DFT results

* ZnS (P6_3mc), started as P63mc (form 1): HSE06@PBE theoretical minimum direct band gap 3.324 eV; vs measured: ZnS (β, F-43m): band gap 3.6 eV (0 K)
* Pb2HfZrO6 (P4/mmm): HSE06 theoretical minimum direct band gap 3.490 eV
* 2H-ZnSe: HSE06+D3(BJ) theoretical minimum direct band gap 2.554 eV; vs measured: band gap 2.8 eV (wurtzite, 0 K, direct)
* WO3 (P4/nmm), +2.25% uniaxial strain along [001], other dimensions held: PBEsol theoretical minimum direct band gap 0.532 eV; vs measured: unstrained WO3 (P21/c): smallest direct gap 3.5 eV (direct optical gap, photoelectrochemical)
* AuSbV2O7 (C2), +1.5% biaxial strain in the (001) plane: LDA+U theoretical minimum direct band gap 2.081 eV
* CuAu-type CuInSe2: PBE0 (remark: doubtful: differences from other cells or methods may come from unequal k-meshes, smearings or other settings) theoretical minimum direct band gap 1.337 eV; vs measured: CuInSe2 (chalcopyrite, I-42d): band gap 1.02 eV (300 K)
* ordered Li4Sr0.5Ca0.5B2O6 (P2/m), +3% shear strain between [001] and [010]: PBE theoretical minimum direct band gap 4.589 eV
* rhombohedral AlF3, at 4 GPa: PBE theoretical minimum direct band gap 8.074 eV; vs measured: AlF3 (R-3c) at ambient pressure: band gap 11.0 eV (approximate value)